| formula | case | method | remark | result |
|---|---|---|---|---|
| second transition state in the aqueous cleavage of the Zn-O bond of Zn(OH)(H2O)2-OIn(OH)2(H2O) (a cluster model of an oxide of In, Ga, Zn or Sn, such as IGZO or ITO) by HF | 3 further explicit waters, etchant at 1 mol/L, a path on which the metal first binds the new group; at this point: Zn-O forms and Zn-O breaks | B3LYP-D4/C-PCM | - | d(Zn–O) for the bond to the leaving group 2.556 Å; magnitude of the imaginary frequency ν‡ 98 1/cm; interatomic distance r(Zn-O) for the developing bond 2.105 Å; ∠(forming bond, bond to LG) 66 degrees |
| wurtzite-structure ZnO with 4.17% cation-site occupancy by aluminum and 2.08% charge-compensating metal-site vacancies | no applied stress, one quasirandom Zn45Al2O48 supercell, single-domain homogeneous reversal by way of the h-BN-type structure | DFT-LDA | not checked against measurements | energy barrier to polarisation reversal, ΔEb 106.1 meV per formula unit; ΔE between final and initial polarization states, E_final − E_initial, with dopants kept on their original sites 0.2 meV per formula unit |